First-principles data

r2SCAN+rVV10 run on free-standing (101) slab of monoclinic (P21/c) Hf₀.₅Zr₀.₅O₂ with 7 cation layers, layered order with Hf and Zr each on every other plane, no surface passivation (remark: not checked against measurements) finished: longitudinal surface stress along the 5.21 Å edge of the surface cell (negative if compressive) = 1.72 N/m, surface stress component perpendicular to the 5.21 Å axis (positive in tension) = -0.11 N/m, shear surface stress along the 5.21 Å cell edge (absolute value) = 1.22 N/m
rev-vdW-DF2 run on cyclo[C(CH₃)CH₂CH₂CH₂CH]* on Si-terminated PtSi(011) (lattice axes b < a < c) (remark: this method missed its lab check) finished: adsorption energy ΔE_ads (exothermic negative) = -1.78 eV, formation energy (reference species: CH₄(g), H₂(g)) = 3.46 eV
HSE06 run on N on O's site in amorphous In-Ga-Zn oxide (In:Ga:Zn = 2:3:1), at an O site originally bonded to Ga at 1.86 Å, In at 2.05 Å, Ga at 2.23 Å (remark: a learned potential made the glass; not checked against measurements, and a related check on crystals missed; a single hole may be bound too weakly; one site in one model; may include the glass's own relaxation) finished: (+1/0) level's depth below the conduction band minimum = 0.61 eV, (0/-1) level's depth below the conduction band minimum = 1.13 eV, (+1/0) level relative to the valence band maximum = 2.12 eV, (0/-1) level relative to the valence band maximum = 1.59 eV
r2SCAN + SOC + Boltzmann transport with a constant relaxation time run on Li₃Ga₂ (space group R-3m), r2SCAN-relaxed structure (remark: the same calculation in r2SCAN missed its lab check on Hall coefficients for a constant mean free path) finished: low-field ordinary Hall constant at 295 K for a field applied along the a direction (positive if hole-like) = 1.52 ×10⁻¹⁰ m³/C, ordinary Hall resistivity per unit field ρH/B at 295 K for weak B along c (negative for electron-like conduction) = 5.59 ×10⁻¹⁰ m³/C, direction-averaged ordinary low-field Hall coefficient RH at 295 K (negative for electrons) = 2.87 ×10⁻¹⁰ m³/C
ωB97M-V/SMD//B3LYP-D4 with no outer waters run on formation of [CuF(H₂O)₅]⁺ from [Cu(H₂O)₆]²⁺ and F⁻ in water with loss of H₂O (remark: this method missed its lab check; the method's mean absolute error on like measurements is 8.1 log units) finished: log K for binding at 25 °C = 16.1, ΔG°_rxn(25 °C) = -91.9 kJ mol⁻¹
r2SCAN molecular dynamics run on clean Mo(110) surface, one impact of a neutral 25 eV Cl atom, target at 0 K, bombarded at normal incidence, line of incidence 0.87 Å from Mo in the surface plane and 0.84 Å from Mo 2.1 Å beneath it, depth zero at the highest host atom, negative on the vacuum side (remark: one trajectory, not a mean) finished: projectile depth in the 0.7 fs snapshot = -3.41 Å, projectile depth in the 5.9 fs snapshot = -2.78 Å, projectile depth in the 10.9 fs snapshot = -2.15 Å, projectile depth in the 16.1 fs snapshot = -1.52 Å, projectile depth in the 20.6 fs snapshot = -1.10 Å, projectile depth in the 24.3 fs snapshot = -0.94 Å
r2SCAN run on YAl₃N₄ (space group Cm), Cu on the Al site, ordered compound, not a random alloy, Wyckoff site 2a, 4 × N at d_avg = 1.96 Å (remark: the spin is unsure) finished: N_unpaired (q = +4) = 0.0, N_unpaired (q = +3) = 1, N_unpaired (q = -1) = 1, N_unpaired (q = -2) = 0.0, local magnetic moment on the Cu atom in charge state +3, within its PAW sphere = 0.16 μB, local magnetic moment on the Cu atom in charge state -1, within its PAW sphere = 0.43 μB
scalar-relativistic MP2 run on isolated Re⁰–Au⁰ atom pair, most stable electronic state found, E = 0 for the dissociated atoms (remark: not checked against measurements; lacks spin-orbit coupling, which matters here; less sure, as one determinant describes the pair poorly) finished: pair interaction energy at an interatomic distance of 1.8 Å = 7.725 eV
r2SCAN+rVV10 run on CH₃ on clean Ge(100)-p(2×2) with buckled dimers, 0.78 intact molecules per nm² finished: slab deformation energy = 0.67 eV, energy cost of distorting the adsorbate from its free geometry to its adsorbed geometry = 0.32 eV, interaction energy between the distorted adsorbate and distorted surface = -3.43 eV, nonlocal dispersion contribution to the adsorption energy = -0.11 eV, ΔZPE_ads = 0.17 eV, highest harmonic wavenumber of the adsorbate = 3132 cm^-1
RPBE//r2SCAN+rVV10 run on hydroxyl-terminated β-Ga₂O₃(010), 5.8 terminal OH and 5.8 bridging OH per nm², reaction O-H* + Sn(tBu)(NMe2)3 → O-Sn(tBu)(NMe2)2* + HNMe2 (first ligand exchange), periodic surface cell, 1.37 nm² (remark: r2SCAN+rVV10 missed its lab check on barriers; includes a rearrangement after desorption; other bonds change too) finished: overall reaction barrier, maximum energy rise from any state to a subsequent state, including product desorption = 0.90 eV
a collision-limit estimate on PBE0-D3(BJ) run on gas-phase reaction Zr(NMe2)3 → Zr(NMe2)2 + NMe2 (remark: not checked against measurements; a ground state's spin is unsure) finished: log10 of the upper-bound first-order rate constant (s⁻¹) in the high-pressure limit at 200 °C = -21.8, log10 of the upper-bound first-order rate constant (s⁻¹) in the high-pressure limit at 300 °C = -14.6, log10 of the upper-bound first-order rate constant (s⁻¹) in the high-pressure limit at 400 °C = -9.7
r2SCAN on r2SCAN+rVV10 geometries run on Al₂SiO₅ in the amorphous state, reaction Si-O + HF → Si-F + H-O of one molecule with one Si-O bond, local environment of one typical 1.7 Å bond: 4 O around the attacked Si, 2 Si and 1 Al around the leaving O, whose remaining bonds make 92° and 139° with that bond (remark: the same calculation in r2SCAN+rVV10 missed its lab check on reaction energies; a learned potential made the glass; other bonds change too; the search is unsure in glasses with a metal; includes a lasting rearrangement of the glass) finished: net reaction energy E_rxn (reference: molecule in vacuum and empty glass matrix, negative values favorable) = 0.01 eV